| compound | space group | case | functional | remark | result |
|---|---|---|---|---|---|
| Gd2Ti0.5Sn1.5O7 | Fd-3m | random alloy | r²SCAN | - | heat of formation -3.00 eV/atom |
| GeSe₂ (germanium(IV) selenide) | Fdd2 | (100) face, outermost layer half a layer of Ge, subsurface Se | r2SCAN+rVV10 | - | outward shift δz of outer Ge atoms with respect to mid-slab -1.20 Å |
| 2H-molybdenum(IV) sulfide | P6₃/mmc | C_S-C_S | HSE | shallow levels aren't counted | q_max (most positive stable charge) 0 e; lowest stable charge state q_min -2 e |
| ordered ZnSe₀.₅S₀.₅ | P4̄m2 | vanadium substitutional on Zn | r2SCAN with HSE06 band edges | - | E_ZPL (hole capture, initial charge 0) 1.55 eV; d_FC (hole capture, initial charge state 0) 0.44 eV; average vibrational quantum for hole capture by a center of charge 0 28 meV; lower bound to the Huang-Rhys S factor for hole capture at a centre in charge state 0 15.6; classical nonradiative hole-trapping barrier (defect charge 0 before capture) 0.70 eV; peak emission energy E_em for hole capture at charge 0 (if radiative) 1.11 eV |
| cesium rhodium sulfide (CsRh₅S₈) | C2/m | Cs–Rh antisite pair, charge: 0 | r²SCAN | ends as another defect, in which an exchanged atom lies far from the site that it was given | close anti-site pair energy 6.07 eV |
| CeNa₂S₆Sb₂ | C2/m | V_Ce defect, in the growth that favours it most | r2SCAN+rVV10 with HSE06 band edges | - | defect formation energy at mid-gap 0.62 eV |
| AgAs₂In₃Se₂ | P4̄m2 | - | r2SCAN+rVV10 | - | heat of formation -0.42 eV/atom |
| ordered BeGeAs₀.₅P₁.₅(111̄) slab | C2 | outermost layer As, subsurface BeGe and, on the other side, outermost layer GeP, subsurface BeP | r²SCAN | - | mean surface energy γ 1.06 J/m2; empty surface state depth below E_C 0.47 eV; mean tensile surface stress τ (in-plane average) 0.6 N/m |